When Mg2Y (space group P6/mmm) is calculated with r²SCAN, the in-plane ρ0 × λ (⊥ c) is 17.55 10⁻¹⁶ Ω m² and the c-axis resistivity–mean free path product is 8.796 10⁻¹⁶ Ω m². When AlCoTi (space group I4mm) (-1.5% uniaxial strain along [001], other dimensions held) is calculated with r²SCAN+rVV10, the in-plane ρ0 × λ (⊥ c) is 12.18 10⁻¹⁶ Ω m², the c-axis resistivity–mean free path product is 14.15 10⁻¹⁶ Ω m², the strain energy is 2.028 meV per atom and the σ_uniaxial (tensile > 0) is -3.238 GPa. When AgIn2Au (space group I4mm) is calculated with r²SCAN, the in-plane ρ0 × λ (⊥ c) is 10.60 10⁻¹⁶ Ω m² and the c-axis resistivity–mean free path product is 12.40 10⁻¹⁶ Ω m². We ran GGA-PBEsol on NSc2 (space group P63mc) and found that its in-plane ρ0 × λ (⊥ c) is 12.79 10⁻¹⁶ Ω m², its c-axis resistivity–mean free path product is 23.41 10⁻¹⁶ Ω m², its Poisson's ratio (Voigt–Reuss–Hill average) is 0.276, its aggregate compressional wave velocity VP is 6.968 km/s, its transverse sound velocity vt of the polycrystalline aggregate is 3.876 km/s and its elastic Debye temperature θD is 513.7 K. We ran GGA-PBEsol on Cu2InW (space group P4/mmm) (on the lattice of WIr2In) and found that its in-plane ρ0 × λ (⊥ c) is 12.05 10⁻¹⁶ Ω m² and its c-axis resistivity–mean free path product is 12.07 10⁻¹⁶ Ω m². We ran r²SCAN on Mg3Zr (space group P-6m2) and found that its in-plane ρ0 × λ (⊥ c) is 11.82 10⁻¹⁶ Ω m² and its c-axis resistivity–mean free path product is 18.19 10⁻¹⁶ Ω m². When LaIrGe2Si (space group I4mm) is calculated with GGA-PBEsol, the in-plane ρ0 × λ (⊥ c) is 21.28 10⁻¹⁶ Ω m², the c-axis resistivity–mean free path product is 15.66 10⁻¹⁶ Ω m², the Poisson's ratio (Voigt–Reuss–Hill average) is 0.284, the aggregate compressional wave velocity VP is 4.752 km/s, the transverse sound velocity vt of the polycrystalline aggregate is 2.609 km/s and the elastic Debye temperature θD is 324.8 K. We ran GGA-PBEsol on AsIn2N (space group R3m) and found that its in-plane ρ0 × λ (⊥ c) is 41.12 10⁻¹⁶ Ω m² and its c-axis resistivity–mean free path product is 85.33 10⁻¹⁶ Ω m². When Sc2ZnZr (space group P4/mmm) is calculated with r²SCAN, the in-plane ρ0 × λ (⊥ c) is 11.44 10⁻¹⁶ Ω m² and the c-axis resistivity–mean free path product is 23.55 10⁻¹⁶ Ω m². When Ba4CuZn (space group P4/mmm) is calculated with GGA-PBEsol, the in-plane ρ0 × λ (⊥ c) is 14.01 10⁻¹⁶ Ω m², the c-axis resistivity–mean free path product is 27.45 10⁻¹⁶ Ω m², the Poisson's ratio (Voigt–Reuss–Hill average) is 0.236, the aggregate compressional wave velocity VP is 2.510 km/s, the transverse sound velocity vt of the polycrystalline aggregate is 1.475 km/s and the elastic Debye temperature θD is 144.1 K. We ran GGA-PBEsol on Sc2Zn (space group I4/mmm) (on the lattice of Hf2Zn) and found that its in-plane ρ0 × λ (⊥ c) is 14.27 10⁻¹⁶ Ω m² and its c-axis resistivity–mean free path product is 13.52 10⁻¹⁶ Ω m². When LaRuSn3 (space group I4mm) is calculated with GGA-PBEsol, the in-plane ρ0 × λ (⊥ c) is 28.72 10⁻¹⁶ Ω m², the c-axis resistivity–mean free path product is 15.14 10⁻¹⁶ Ω m², the Poisson's ratio (Voigt–Reuss–Hill average) is 0.340, the aggregate compressional wave velocity VP is 3.982 km/s, the transverse sound velocity vt of the polycrystalline aggregate is 1.960 km/s and the elastic Debye temperature θD is 225.6 K. When YZn2 (space group P6/mmm) is calculated with r²SCAN, the in-plane ρ0 × λ (⊥ c) is 15.07 10⁻¹⁶ Ω m² and the c-axis resistivity–mean free path product is 7.226 10⁻¹⁶ Ω m². We ran GGA-PBEsol on Ag3Au2Ir (space group P4/mmm) and found that its in-plane ρ0 × λ (⊥ c) is 7.684 10⁻¹⁶ Ω m², its c-axis resistivity–mean free path product is 22.89 10⁻¹⁶ Ω m², its Poisson's ratio (Voigt–Reuss–Hill average) is 0.388, its aggregate compressional wave velocity VP is 3.799 km/s, its transverse sound velocity vt of the polycrystalline aggregate is 1.625 km/s and its elastic Debye temperature θD is 216.0 K. When MgHf2C (space group R-3m) is calculated with GGA-PBEsol, the in-plane ρ0 × λ (⊥ c) is 15.64 10⁻¹⁶ Ω m², the c-axis resistivity–mean free path product is 31.88 10⁻¹⁶ Ω m², the Poisson's ratio (Voigt–Reuss–Hill average) is 0.332, the aggregate compressional wave velocity VP is 4.061 km/s, the transverse sound velocity vt of the polycrystalline aggregate is 2.037 km/s and the elastic Debye temperature θD is 261.2 K. We ran r²SCAN on CLa3 (space group R-3m) and found that its in-plane ρ0 × λ (⊥ c) is 14.60 10⁻¹⁶ Ω m² and its c-axis resistivity–mean free path product is 23.52 10⁻¹⁶ Ω m².